DFT results

Ca-Ni-Al compound CaNi3Al2 (space group No. 191) by DFT (r2SCAN) → density 5.02 g/cm³, energy above competing phases 22 meV/atom, cohesive energy 4.34 eV/atom, states at Fermi level 0.29 per eV per atom
Ag5SbS4 (space group Cc), (100) surface by r2SCAN+rVV10 → surface energy 0.47 J/m2
zinc aluminum oxide ZnAl5O8 (space group No. 216), (100) face by DFT (PBEsol) (remark: perhaps lowered by a distortion) → surface energy 0.53 J/m2
titanium zinc nitride Ti3ZnN (space group No. 63) by r2SCAN+rVV10, from the optical spectrum → plasma energy of the free electrons 3.29 eV